Computed values

At the PBEsol level, Ti at the coincidence interface of Cu(111) with W(110) (one solute atom per 1.11 nm², matched at 10:8 surface cells, rotated by 5.3°, W strained by -0.3% and -2.3%) (remark: not checked against measurements; an idealized interface, with no sites tried inside the W) shows a segregation energy from a substitutional site in bulk Cu (negative if bound) (most stable site) of -0.47 eV.

According to a mean-field microkinetic model on optB88-vdW//rev-vdW-DF2 (worse than guessing on published processes), thermal ALD of Ni on Ni(111) from Ni(CH2CHCH2)2, then CH3CH2I, then H2 (doses: 10 Pa for 2 s then 100 Pa for 10 s then 100 Pa for 10 s, with 5 s purges) (remark: this model missed its lab check; the model has no sink for the precursor's carbon, so any that stays limits growth; no growth of Ni, with solid C favoured; that may be false, as this functional puts deposition too far uphill) has a net Ni growth per cycle (100 °C) of 0.00 atoms/nm².

At the PBEsol level, the tetragonal (P42/nmc) phase of HfO2 doped with Lu on 6.25% of cation sites, with 1.56% of the O sites vacant for charge compensation (in-plane lattice fixed to the polar phase's (001) plane at -2% biaxial strain, most stable orientation of this phase, one Hf30Lu2O63 special quasirandom structure) (remark: the same calculation in r2SCAN+rVV10 missed its lab check) shows a mean static permittivity (at fixed strain) of 41.3, a static permittivity normal to the film (at fixed strain, with its fourfold axis in the film's plane) of 53.9, a lowest principal static permittivity (at fixed strain) of 20.6, a middle principal static permittivity (at fixed strain) of 44.6 and a highest principal static permittivity (at fixed strain) of 58.7.

At the r2SCAN-D4//ωB97X-D3(BJ) level, the gas-phase dissociative ionization e⁻ + PtCpMe3 → PtMe3⁺ + Cp + 2 e⁻ (remark: not checked against measurements) shows a thermochemical threshold energy at 0 K of 9.51 eV.

At the PBEsol (partly with r2SCAN force constants) + T-matrix and Boltzmann transport level, iron at an interstitial site in monoclinic hafnium dioxide (P21/c) (orientation-averaged, defect charge +2, spin moment 2 μ_B, neglecting scattering by free electrons and holes) (remark: the same calculation in r2SCAN missed its lab check on dopants that give free carriers; the defect's scattering is probably a little low; leaves out scattering by the defect's spin or reorientation; the host's anharmonic force constants fit less well than usual; sensitive to a small gap between the defect's levels) shows a lattice thermal conductivity at 300 K (1e17 defects/cm³) of 13.1 W/(m K), a lattice thermal conductivity at 300 K (1e18 defects/cm³) of 13.1 W/(m K), a lattice thermal conductivity at 300 K (1e19 defects/cm³) of 12.8 W/(m K), a lattice thermal conductivity at 300 K (1e20 defects/cm³) of 10.9 W/(m K) and a lattice thermal conductivity at 300 K (1e21 defects/cm³) of 5.97 W/(m K).

According to HSE06, zirconium-site scandium next to hydrogen at an interstitial site in baddeleyite (zirconium oxide) (lowest-energy configuration for each charge state) (remark: the pair may not be bound; not checked against measurements) has a lowest principal value of the elastic dipole (positive if it expands the crystal) (charge -2, Fermi level at the valence band top) of -3.5 eV, a middle principal value of the elastic dipole (positive if it expands the crystal) (charge -2, Fermi level at the valence band top) of 1.9 eV and a highest principal value of the elastic dipole (positive if it expands the crystal) (charge -2, Fermi level at the valence band top) of 11.2 eV.

At the binary-encounter-Bethe (BEB) theory on G0W0 levels//ωB97X-D3(BJ) level, gaseous CH2(SiH3)2 (name: 1,3-disilapropane) (remark: not checked against measurements) shows an electron energy at the peak of the ionization cross section of 62 eV.

According to HSE06 + one-dimensional multiphonon theory, oxygen-site sulfur next to an oxygen vacancy defect in wurtzite zinc(II) oxide (total magnetic moment 1 μB for q = +1 and 0 μB for q = 0) (remark: one charge is never the lowest (negative U); from an extrapolated curve; near or past the s-wave limit, so it only shows fast capture; such values missed their lab check badly, and real capture can be far faster) has a direct multiphonon capture cross-section at 300 K (electron capture at charge +1) of 2.8e-12 cm², a direct multiphonon capture cross-section at 150 K (electron capture at charge +1) of 6.3e-12 cm², a direct multiphonon capture cross-section at 450 K (electron capture at charge +1) of 1.6e-12 cm², a direct multiphonon capture coefficient at 300 K (electron capture at charge +1) of 6.6e-05 cm³/s and an activation energy of the capture cross-section near 300 K (electron capture at charge +1) of -0.03 eV.

At the rev-vdW-DF2 level, atomic S on the Al-terminated γ-TiAl(110) surface (indices of the four-atom cell, 1.5 S atoms/nm², most stable site) shows a height of S above the clean surface's top atoms of 0.83 Å, a distance from S to the nearest Al of 2.35 Å, a distance from S to the nearest Ti of 2.53 Å and a Bader charge of S of -1.47 e.

According to PBEsol, layered hexagonal GaN alloyed with Zn and Mo (37.5% and 12.5% of the cation sublattice, respectively), flat layers imposed (stress-free, Ga24Zn18Mo6N48 SQS supercell, one configuration) (remark: not checked against measurements; an electronic state is unsure) has a lattice constant a of 3.338 Å and a lattice constant c of 4.754 Å.

According to PBEsol ΔSCF on r2SCAN+rVV10 geometries, a C atom (in C2H5O; bonded to 2 H, O and C) of the adsorbed product of the step OH* + EtOH → OEt* + H2O on TiO2(001) (anatase, hydroxylated, terminal OH at 4.7 nm⁻²) (surface coverage 0.78 nm⁻²) (remark: not checked against measurements; the real surface's full reconstruction is left out; the product may have lower forms) has a core-level C 1s binding-energy shift (relative to C bonded to 2 H, O and C in gaseous EtOH) of -0.70 eV.

According to binary-encounter-Bethe (BEB) theory on G0W0 levels//ωB97X-D3(BJ), gaseous CF3CF2CHF2 (name: 1,1,1,2,2,3,3-heptafluoropropane) (remark: not checked against measurements) has a total electron-impact ionization cross section at 15 eV of 0.0579 Å², a total electron-impact ionization cross section at 20 eV of 1.18 Å², a total electron-impact ionization cross section at 30 eV of 4.88 Å², a total electron-impact ionization cross section at 50 eV of 9.41 Å², a total electron-impact ionization cross section at 70 eV of 11.5 Å² and a total electron-impact ionization cross section at 100 eV of 12.5 Å².